{"formula": "CdZn4Te5", "sg": "R3m, no. 160", "xc": "optB86b-vdW+U", "hole effective mass mh* harmonically averaged over directions [m0]": 0.288}
{"formula": "Cd6S2TeSe3", "sg": "Cm, no. 8", "xc": "r2SCAN meta-GGA", "hole effective mass mh* harmonically averaged over directions [m0]": 0.286, "polycrystalline shear modulus in the Voigt-Reuss-Hill approximation [GPa]": 15.50, "polycrystalline Young's modulus (Hill) [GPa]": 42.26, "highest Gamma-point phonon wavenumber of the calculated cell [1/cm]": 269.2, "energy relative to the composition-weighted average of Cd3STe2 and Cd3SSe2 in their P3m1 forms [meV/atom]": 5.750, "polycrystalline Poisson's ratio ν (Hill average)": 0.363}
{"formula": "LiTiPtIn", "sg": "F-43m", "xc": "MS-B86bl", "hole effective mass mh* harmonically averaged over directions [m0]": 0.981}
{"formula": "CsScGeBr3Cl3", "sg": "P1, no. 1", "xc": "r2SCAN meta-GGA", "remark": "doubtful", "hole effective mass mh* harmonically averaged over directions [m0]": 5.816}
{"formula": "NaAuS3", "sg": "C2/c", "xc": "GGA-PBEsol", "hole effective mass mh* harmonically averaged over directions [m0]": 1.236}
{"formula": "SnGeO3", "sg": "R3, no. 146", "xc": "DFT-LDA", "hole effective mass mh* harmonically averaged over directions [m0]": 0.746, "highest Gamma-point phonon wavenumber of the calculated cell [1/cm]": 651.7}
{"formula": "Ba2HgO2Cl2", "sg": "C2/m, no. 12", "xc": "r2SCAN meta-GGA", "remark": "doubtful", "hole effective mass mh* harmonically averaged over directions [m0]": 2.876}
{"formula": "FrLuS2", "sg": "P63/mmc", "xc": "TASK", "hole effective mass mh* harmonically averaged over directions [m0]": 0.846}